Q: What does LAK + Landauer transport give for the Σ51 (772)[1-10] symmetric tilt grain boundary in bcc Mo (remark: the same calculation in r2SCAN missed its lab check)?
A: The RA product is 0.937 fΩ m², the electron reflection coefficient R (mean) is 51.5 % and the Landauer conductance per unit area is 0.5498 ×10¹⁵ S/m².

Q: What does r²SCAN+rVV10 give for AlCl3/aminated m-HfO2(001) (3.8 μ-NH2 and 3.8 μ-OH per nm²) (associative (non-dissociative) adsorption at 0.95 nm⁻²) (remark: not checked against measurements; the surface is metastable, as it has a lower form)?
A: The E_ads (vs. ½ Al2Cl6) is -1.87 eV.